First-principles data

an optimally tuned hybrid (PBE-based, with a spin-orbit correction) gives orthorhombic SrLuCuTe3 (Cmcm, no. 63) a computed excess of the least direct gap over the band gap, by the optimally tuned hybrid of 0.36 eV.
an optimally tuned hybrid (PBE-based, with a spin-orbit correction) gives orthorhombic AgZn2GaS4 (Pmn21, no. 31) a computed excess of the least direct gap over the band gap, by the optimally tuned hybrid of 0.00 eV.
an optimally tuned hybrid (PBE-based, with a spin-orbit correction) predicts that BiVO4 (Ama2) has a computed excess of the least direct gap over the band gap, by the optimally tuned hybrid of 0.01 eV.
an optimally tuned hybrid (PBE-based, with a spin-orbit correction) gives orthorhombic RbPO3 (rubidium metaphosphate) (Immm, no. 71) a computed excess of the least direct gap over the band gap, by the optimally tuned hybrid of 0.00 eV.
an optimally tuned hybrid (PBE-based, with a spin-orbit correction) gives BaYAuSe3 (Cmcm) a computed excess of the least direct gap over the band gap, by the optimally tuned hybrid of 0.26 eV.
an optimally tuned hybrid (PBE-based, with a spin-orbit correction) predicts that monoclinic K8Ag2MoS8 (C2, no. 5) has a computed excess of the least direct gap over the band gap, by the optimally tuned hybrid of 0.03 eV.
an optimally tuned hybrid (PBE-based, with a spin-orbit correction) predicts that stibiocolumbite (NbSbO4) has a computed excess of the least direct gap over the band gap, by the optimally tuned hybrid of 0.19 eV.
an optimally tuned hybrid (PBE-based) gives tetragonal LiCaP (P4/nmm, no. 129) a computed excess of the least direct gap over the band gap, by the optimally tuned hybrid of 0.08 eV, a tuned share of exact exchange at short range of 26.3 % and a spread of the Wannier function that it's tuned on of 3.07 Å².